Ni2CoFe9Mn3 (Cm, no. 8)
functional: HSEsol
remark: doubtful: it includes the strain energy of another functional's geometry
ΔH_mix relative to MnFe3Ni (R3m) and MnFe3Co (R3m): -104.6 meV/atom